First-principles data

Crystal & Symmetry & Method & Result \\
\hline
Ta$_{3}$NbC$_{2}$S$_{4}$ & P3m1, no. 156 & DFT-r2SCAN & current spin polarization (I$_{maj}$ − I$_{min}$)/(I$_{maj}$ + I$_{min}$) 0.0 %; ω$_{p}$,min over all directions 0.97 eV; maximum directional plasma frequency ω$_{p}$,max 4.85 eV; resistivity–MFP product 20.2 10⁻¹⁶ Ω m²; (ρλ)_min (best transport axis) 13.8 10⁻¹⁶ Ω m²; product of bulk resistivity and mean free path along the least favourable axis 264.3 10⁻¹⁶ Ω m² \\
CsPd$_{6}$B$_{2}$ & P$\bar{3}$1m, no. 162 & DFT-r2SCAN & current spin polarization (I$_{maj}$ − I$_{min}$)/(I$_{maj}$ + I$_{min}$) 0.0 %; ω$_{p}$,min over all directions 2.07 eV; maximum directional plasma frequency ω$_{p}$,max 5.75 eV; resistivity–MFP product 17.1 10⁻¹⁶ Ω m²; (ρλ)_min (best transport axis) 12.2 10⁻¹⁶ Ω m²; product of bulk resistivity and mean free path along the least favourable axis 83.0 10⁻¹⁶ Ω m² \\
LaCu2 & P6/mmm & r2SCAN+rVV10 & current spin polarization (I$_{maj}$ − I$_{min}$)/(I$_{maj}$ + I$_{min}$) 0.0 %; root-mean-square band velocity at E$_{F}$ 6.31 10⁵ m/s; ω$_{p}$,min over all directions 4.40 eV; resistivity–MFP product 11.3 10⁻¹⁶ Ω m²; (ρλ)_min (best transport axis) 9.9 10⁻¹⁶ Ω m²; product of bulk resistivity and mean free path along the least favourable axis 15.6 10⁻¹⁶ Ω m² \\
Na$_{6}$SnSb & P3m1, no. 156 & DFT-r2SCAN & current spin polarization (I$_{maj}$ − I$_{min}$)/(I$_{maj}$ + I$_{min}$) -9 %; ω$_{p}$,min over all directions 0.31 eV; maximum directional plasma frequency ω$_{p}$,max 2.44 eV; resistivity–MFP product 47.6 10⁻¹⁶ Ω m²; (ρλ)_min (best transport axis) 32.5 10⁻¹⁶ Ω m²; product of bulk resistivity and mean free path along the least favourable axis 699.2 10⁻¹⁶ Ω m² \\
Ac$_{3}$Cu$_{2}$Ge$_{4}$ & C2/m, no. 12 & DFT-r2SCAN & current spin polarization (I$_{maj}$ − I$_{min}$)/(I$_{maj}$ + I$_{min}$) 0.0 %; ω$_{p}$,min over all directions 1.45 eV; maximum directional plasma frequency ω$_{p}$,max 3.28 eV; resistivity–MFP product 31.2 10⁻¹⁶ Ω m²; (ρλ)_min (best transport axis) 21.1 10⁻¹⁶ Ω m²; product of bulk resistivity and mean free path along the least favourable axis 79.1 10⁻¹⁶ Ω m² \\
HfTaPb$_{5}$Te & P4/nmm, no. 129 & r2SCAN+rVV10 & current spin polarization (I$_{maj}$ − I$_{min}$)/(I$_{maj}$ + I$_{min}$) 0.0 %; root-mean-square band velocity at E$_{F}$ 6.25 10⁵ m/s; ω$_{p}$,min over all directions 1.27 eV; resistivity–MFP product 18.4 10⁻¹⁶ Ω m²; (ρλ)_min (best transport axis) 12.8 10⁻¹⁶ Ω m²; product of bulk resistivity and mean free path along the least favourable axis 156.6 10⁻¹⁶ Ω m² \\
Ca$_{3}$Ge$_{3}$H$_{2}$ & Cmcm, no. 63 & r2SCAN+rVV10 & current spin polarization (I$_{maj}$ − I$_{min}$)/(I$_{maj}$ + I$_{min}$) 0.0 %; root-mean-square band velocity at E$_{F}$ 5.96 10⁵ m/s; ω$_{p}$,min over all directions 1.00 eV; resistivity–MFP product 31.9 10⁻¹⁶ Ω m²; (ρλ)_min (best transport axis) 20.7 10⁻¹⁶ Ω m²; product of bulk resistivity and mean free path along the least favourable axis 267.1 10⁻¹⁶ Ω m² \\
MgSc$_{3}$O$_{4}$ & Pm$\bar{3}$m, no. 221 & DFT-r2SCAN & current spin polarization (I$_{maj}$ − I$_{min}$)/(I$_{maj}$ + I$_{min}$) 0.0 %; ω$_{p}$,min over all directions 6.15 eV; maximum directional plasma frequency ω$_{p}$,max 6.15 eV; resistivity–MFP product 9.6 10⁻¹⁶ Ω m²; (ρλ)_min (best transport axis) 9.6 10⁻¹⁶ Ω m²; product of bulk resistivity and mean free path along the least favourable axis 9.6 10⁻¹⁶ Ω m² \\
Nb2Te & P4/nmm & r2SCAN+rVV10 & current spin polarization (I$_{maj}$ − I$_{min}$)/(I$_{maj}$ + I$_{min}$) 0.0 %; root-mean-square band velocity at E$_{F}$ 2.60 10⁵ m/s; ω$_{p}$,min over all directions 1.78 eV; resistivity–MFP product 24.6 10⁻¹⁶ Ω m²; (ρλ)_min (best transport axis) 21.6 10⁻¹⁶ Ω m²; product of bulk resistivity and mean free path along the least favourable axis 34.2 10⁻¹⁶ Ω m² \\
FeOsIr$_{4}$ & P4/mmm, no. 123 & DFT-r2SCAN & current spin polarization (I$_{maj}$ − I$_{min}$)/(I$_{maj}$ + I$_{min}$) 0.0 %; ω$_{p}$,min over all directions 4.20 eV; maximum directional plasma frequency ω$_{p}$,max 6.33 eV; resistivity–MFP product 7.9 10⁻¹⁶ Ω m²; (ρλ)_min (best transport axis) 6.5 10⁻¹⁶ Ω m²; product of bulk resistivity and mean free path along the least favourable axis 13.6 10⁻¹⁶ Ω m² \\
MgIrP & Pmc2$_{1}$, no. 26 & DFT-r2SCAN & current spin polarization (I$_{maj}$ − I$_{min}$)/(I$_{maj}$ + I$_{min}$) 0.0 %; ω$_{p}$,min over all directions 3.52 eV; maximum directional plasma frequency ω$_{p}$,max 3.75 eV; resistivity–MFP product 17.5 10⁻¹⁶ Ω m²; (ρλ)_min (best transport axis) 16.1 10⁻¹⁶ Ω m²; product of bulk resistivity and mean free path along the least favourable axis 19.0 10⁻¹⁶ Ω m² \\
BaNiPbSn$_{3}$ & Cmcm, no. 63 & DFT-r2SCAN & current spin polarization (I$_{maj}$ − I$_{min}$)/(I$_{maj}$ + I$_{min}$) 0.0 %; ω$_{p}$,min over all directions 3.93 eV; maximum directional plasma frequency ω$_{p}$,max 4.51 eV; resistivity–MFP product 17.3 10⁻¹⁶ Ω m²; (ρλ)_min (best transport axis) 15.7 10⁻¹⁶ Ω m²; product of bulk resistivity and mean free path along the least favourable axis 19.8 10⁻¹⁶ Ω m² \\
NaZrS2 & P63/mmc & DFT-PBE & current spin polarization (I$_{maj}$ − I$_{min}$)/(I$_{maj}$ + I$_{min}$) 0.0 % \\
Ba$_{2}$Ni$_{3}$ & P$\bar{3}$m1, no. 164 & DFT-r2SCAN & current spin polarization (I$_{maj}$ − I$_{min}$)/(I$_{maj}$ + I$_{min}$) 0.0 %; ω$_{p}$,min over all directions 1.98 eV; maximum directional plasma frequency ω$_{p}$,max 2.99 eV; resistivity–MFP product 25.1 10⁻¹⁶ Ω m²; (ρλ)_min (best transport axis) 20.6 10⁻¹⁶ Ω m²; product of bulk resistivity and mean free path along the least favourable axis 45.1 10⁻¹⁶ Ω m² \\
Y$_{3}$C$_{4}$Br$_{2}$ & C2/m, no. 12 & r2SCAN+rVV10 & current spin polarization (I$_{maj}$ − I$_{min}$)/(I$_{maj}$ + I$_{min}$) 0.0 %; root-mean-square band velocity at E$_{F}$ 5.81 10⁵ m/s; ω$_{p}$,min over all directions 0.26 eV; resistivity–MFP product 28.8 10⁻¹⁶ Ω m²; (ρλ)_min (best transport axis) 17.2 10⁻¹⁶ Ω m²; maximum directional plasma frequency ω$_{p}$,max 4.35 eV \\
CuZr$_{3}$Te$_{6}$ & P31m, no. 157 & DFT-r2SCAN & current spin polarization (I$_{maj}$ − I$_{min}$)/(I$_{maj}$ + I$_{min}$) 0.0 %; ω$_{p}$,min over all directions 1.18 eV; maximum directional plasma frequency ω$_{p}$,max 2.54 eV; resistivity–MFP product 44.4 10⁻¹⁶ Ω m²; (ρλ)_min (best transport axis) 33.2 10⁻¹⁶ Ω m²; product of bulk resistivity and mean free path along the least favourable axis 137.9 10⁻¹⁶ Ω m² \\
LiCaPb & P-6m2 & DFT-r2SCAN & current spin polarization (I$_{maj}$ − I$_{min}$)/(I$_{maj}$ + I$_{min}$) 0.0 % \\
Sr2Ni5Si3 & Ibam & r2SCAN+rVV10 & current spin polarization (I$_{maj}$ − I$_{min}$)/(I$_{maj}$ + I$_{min}$) 0.0 %; root-mean-square band velocity at E$_{F}$ 2.94 10⁵ m/s; ω$_{p}$,min over all directions 2.67 eV; resistivity–MFP product 15.3 10⁻¹⁶ Ω m²; (ρλ)_min (best transport axis) 10.2 10⁻¹⁶ Ω m²; product of bulk resistivity and mean free path along the least favourable axis 23.4 10⁻¹⁶ Ω m² \\
Cs3Pd2Ge2Br & Cmcm & r2SCAN+rVV10 & current spin polarization (I$_{maj}$ − I$_{min}$)/(I$_{maj}$ + I$_{min}$) 0.0 %; root-mean-square band velocity at E$_{F}$ 5.75 10⁵ m/s; ω$_{p}$,min over all directions 0.41 eV; resistivity–MFP product 47.7 10⁻¹⁶ Ω m²; (ρλ)_min (best transport axis) 16.6 10⁻¹⁶ Ω m²; plasma frequency along the direction where it is highest 4.28 eV \\
orthorhombic B2IrPrRh2 & Cccm & r2SCAN+rVV10 & current spin polarization (I$_{maj}$ − I$_{min}$)/(I$_{maj}$ + I$_{min}$) 0.0 %; root-mean-square band velocity at E$_{F}$ 4.79 10⁵ m/s; ω$_{p}$,min over all directions 3.00 eV; resistivity–MFP product 12.2 10⁻¹⁶ Ω m²; (ρλ)_min (best transport axis) 6.0 10⁻¹⁶ Ω m²; product of bulk resistivity and mean free path along the least favourable axis 26.5 10⁻¹⁶ Ω m² \\
V$_{2}$ZnGa$_{4}$ & P4/mbm, no. 127 & r2SCAN+rVV10 & current spin polarization (I$_{maj}$ − I$_{min}$)/(I$_{maj}$ + I$_{min}$) 0.0 %; root-mean-square band velocity at E$_{F}$ 2.95 10⁵ m/s; ω$_{p}$,min over all directions 1.44 eV; resistivity–MFP product 68.9 10⁻¹⁶ Ω m²; (ρλ)_min (best transport axis) 58.3 10⁻¹⁶ Ω m²; product of bulk resistivity and mean free path along the least favourable axis 75.9 10⁻¹⁶ Ω m² \\
Nb$_{6}$C$_{7}$ & P$\bar{3}$m1, no. 164 & r2SCAN+rVV10 & current spin polarization (I$_{maj}$ − I$_{min}$)/(I$_{maj}$ + I$_{min}$) 0.0 %; root-mean-square band velocity at E$_{F}$ 3.73 10⁵ m/s; ω$_{p}$,min over all directions 2.42 eV; resistivity–MFP product 16.7 10⁻¹⁶ Ω m²; (ρλ)_min (best transport axis) 13.7 10⁻¹⁶ Ω m²; product of bulk resistivity and mean free path along the least favourable axis 29.7 10⁻¹⁶ Ω m² \\
Na$_{6}$SnAs & P321, no. 150 & DFT-r2SCAN & current spin polarization (I$_{maj}$ − I$_{min}$)/(I$_{maj}$ + I$_{min}$) 0.0 %; ω$_{p}$,min over all directions 0.39 eV; maximum directional plasma frequency ω$_{p}$,max 2.59 eV; resistivity–MFP product 47.2 10⁻¹⁶ Ω m²; (ρλ)_min (best transport axis) 32.0 10⁻¹⁶ Ω m²; product of bulk resistivity and mean free path along the least favourable axis 954.6 10⁻¹⁶ Ω m² \\
LiBaGe$_{2}$ & Pnma, no. 62 & r2SCAN+rVV10 & current spin polarization (I$_{maj}$ − I$_{min}$)/(I$_{maj}$ + I$_{min}$) 0.0 %; root-mean-square band velocity at E$_{F}$ 6.16 10⁵ m/s; ω$_{p}$,min over all directions 0.90 eV; resistivity–MFP product 38.1 10⁻¹⁶ Ω m²; (ρλ)_min (best transport axis) 23.9 10⁻¹⁶ Ω m²; product of bulk resistivity and mean free path along the least favourable axis 321.9 10⁻¹⁶ Ω m² \\
β-NbPt$_{3}$ & - & DFT-r2SCAN & current spin polarization (I$_{maj}$ − I$_{min}$)/(I$_{maj}$ + I$_{min}$) 0.0 %; ω$_{p}$,min over all directions 2.11 eV; maximum directional plasma frequency ω$_{p}$,max 3.42 eV; resistivity–MFP product 24.1 10⁻¹⁶ Ω m²; (ρλ)_min (best transport axis) 16.5 10⁻¹⁶ Ω m²; product of bulk resistivity and mean free path along the least favourable axis 39.2 10⁻¹⁶ Ω m² \\
InTaS$_{2}$ & P6$_{3}$/mmc, no. 194 & DFT-r2SCAN & current spin polarization (I$_{maj}$ − I$_{min}$)/(I$_{maj}$ + I$_{min}$) 0.0 % \\
perovskite NaMoO$_{3}$ & - & DFT-r2SCAN & current spin polarization (I$_{maj}$ − I$_{min}$)/(I$_{maj}$ + I$_{min}$) 5 %; ω$_{p}$,min over all directions 5.21 eV; maximum directional plasma frequency ω$_{p}$,max 5.21 eV; resistivity–MFP product 13.7 10⁻¹⁶ Ω m²; (ρλ)_min (best transport axis) 13.7 10⁻¹⁶ Ω m²; product of bulk resistivity and mean free path along the least favourable axis 13.7 10⁻¹⁶ Ω m² \\
Rh$_{6}$In$_{2}$Sn$_{3}$B$_{2}$ & P$\bar{6}$2m, no. 189 & DFT-r2SCAN & current spin polarization (I$_{maj}$ − I$_{min}$)/(I$_{maj}$ + I$_{min}$) 0.0 %; ω$_{p}$,min over all directions 3.33 eV; maximum directional plasma frequency ω$_{p}$,max 4.05 eV; resistivity–MFP product 21.1 10⁻¹⁶ Ω m²; (ρλ)_min (best transport axis) 16.2 10⁻¹⁶ Ω m²; product of bulk resistivity and mean free path along the least favourable axis 24.9 10⁻¹⁶ Ω m² \\
TlMo2TcTe3 & P21/m & r2SCAN+rVV10 & current spin polarization (I$_{maj}$ − I$_{min}$)/(I$_{maj}$ + I$_{min}$) 0.0 %; root-mean-square band velocity at E$_{F}$ 2.52 10⁵ m/s; ω$_{p}$,min over all directions 0.92 eV; resistivity–MFP product 39.6 10⁻¹⁶ Ω m²; (ρλ)_min (best transport axis) 19.7 10⁻¹⁶ Ω m²; product of bulk resistivity and mean free path along the least favourable axis 94.5 10⁻¹⁶ Ω m² \\
Sc5Pt2 & Ibam & DFT-r2SCAN & current spin polarization (I$_{maj}$ − I$_{min}$)/(I$_{maj}$ + I$_{min}$) 0.0 %; ω$_{p}$,min over all directions 1.64 eV; maximum directional plasma frequency ω$_{p}$,max 2.34 eV; resistivity–MFP product 24.7 10⁻¹⁶ Ω m²; (ρλ)_min (best transport axis) 17.5 10⁻¹⁶ Ω m²; product of bulk resistivity and mean free path along the least favourable axis 32.2 10⁻¹⁶ Ω m² \\
YReC$_{2}$ & P6$_{3}$/mmc, no. 194 & DFT-r2SCAN & current spin polarization (I$_{maj}$ − I$_{min}$)/(I$_{maj}$ + I$_{min}$) 0.0 %; ω$_{p}$,min over all directions 0.29 eV; maximum directional plasma frequency ω$_{p}$,max 3.22 eV; resistivity–MFP product 45.8 10⁻¹⁶ Ω m²; (ρλ)_min (best transport axis) 30.6 10⁻¹⁶ Ω m²; v$_{F}$ 6.31 10⁵ m/s \\
VTc & Pm-3m & DFT-r2SCAN & current spin polarization (I$_{maj}$ − I$_{min}$)/(I$_{maj}$ + I$_{min}$) 0.0 %; ω$_{p}$,min over all directions 5.44 eV; maximum directional plasma frequency ω$_{p}$,max 5.44 eV; resistivity–MFP product 12.4 10⁻¹⁶ Ω m²; (ρλ)_min (best transport axis) 12.4 10⁻¹⁶ Ω m²; product of bulk resistivity and mean free path along the least favourable axis 12.4 10⁻¹⁶ Ω m² \\